First-principles data

[LAK with a full core hole on r²SCAN geometries] Ga-Zn-O in the amorphous phase (Ga:Zn at. ratio 2:1), O atom (neighbours Ga at 1.88 Å (which has 4 O), Ga at 1.90 Å (4 O), Ga at 1.94 Å (4 O)), quenched structure 6, no defects, broadening of 1 eV, energy axis shifted so the ZnO peak matches experiment (remark: such values missed their lab check; a learned potential made the glass): O K-edge absorption onset at a cross section of 0.25 Mb = 533.16 eV, O K-edge XAS intensity-weighted average energy (IWAE, 528–548 eV) = 538.41 eV, O K-edge XAS peak position (only peak) = 535.2 eV